compound	case	functional	remark	result
an O vacancy near the interface of amorphous La2O3 on amorphous HfO2	0.5 Å into the amorphous La2O3 from interface 1, total charge 0, reaction: the O vacancy + H2 → 2 H on its cations	RPBE	one path at one site in one model; the H2 is bound to the site; a doubtful saddle; no saddle lies above both ends; not checked against measurements	transition-state energy relative to the isolated neutral site and gas-phase H2 0.71 eV
normal Hf-O bond in the near-interface region of HfO2 on GaN(0001)	1.4 Å into the amorphous HfO2 from interface 1, the Ga face, (0001), of GaN against HfO2, total charge 0, reaction: among the atoms of Hf-O + H2, a step that breaks H-H and forms O-H, Hf-H and Hf-H	r2SCAN+rVV10	one path at one site in one model; a more direct path may be much lower; not checked against measurements	transition-state energy relative to the isolated neutral site and gas-phase H2 2.00 eV
regular Si–O bond near the a-SiO2/β-Ga2O3(-201) interface	1.7 Å into the amorphous SiO2 from interface 1, total charge 0, reaction: Si-O + H2 → Si-H + H-O	r2SCAN+rVV10	one path at one site in one model; the bonds that change differ from those named; an end point may not be fully relaxed; more than one step, with one saddle converged; not checked against measurements	transition-state energy relative to the isolated neutral site and gas-phase H2 1.73 eV
regular Hf-O bond near the interface of the (100) face of orthorhombic Hf0.5Zr0.5O2 on amorphous Al2O3	0.0 Å into the amorphous Al2O3 from interface 1, total charge 0, reaction: among the atoms of Hf-O + H2, a step that breaks Hf-O and H-H and forms Zr-H, Al-H and O-H	HSE06	one path at one site in one model; a more direct path may be much lower; more than one step, with one saddle converged; not checked against measurements	transition-state energy relative to the isolated neutral site and gas-phase H2 2.28 eV
near-interfacial oxygen vacancy in the SiO2/Ge(001) system	0.5 Å into the amorphous SiO2 from interface 1, total charge 0, reaction: Si-Ge + H2 → Si-H + H-Ge	HSE06	one path at one site in one model; an end point may not be fully relaxed; may include a change elsewhere in the stack; more than one step, with one saddle converged; not checked against measurements	transition-state energy relative to the isolated neutral site and gas-phase H2 1.96 eV
intact Si–N bond near the interface between Si2N2O and Si(001)	2.2 Å into the amorphous Si2N2O from interface 1, total charge 0, reaction: Si-N + H2 → Si-H + H-N	RPBE	one path at one site in one model; the top is that of the reactants' approach, before the bond breaks; not checked against measurements	transition-state energy relative to the isolated neutral site and gas-phase H2 1.95 eV
O-vacancy defect near the La-doped HfO2/SiO2/Si(001) interfaces	4.8 Å into the amorphous HfO2 from interface 2, the first interface of SiO2 with HfO2, total charge 0, reaction: the O vacancy + H2 → 2 H on its cations	r2SCAN	one path at one site in one model; not checked against measurements	transition-state energy relative to the isolated neutral site and gas-phase H2 0.26 eV; energy of the final state with respect to the neutral site plus free H2 -2.04 eV
an O vacancy near the interface of amorphous La2O3 on amorphous SiO2	2.4 Å into the amorphous La2O3 from interface 1, total charge 0, reaction: the O vacancy + H2 → 2 H on its cations	HISS	one path at one site in one model; a doubtful saddle; no saddle lies above both ends; a lower spin state wasn't relaxed; not checked against measurements	transition-state energy relative to the isolated neutral site and gas-phase H2 0.22 eV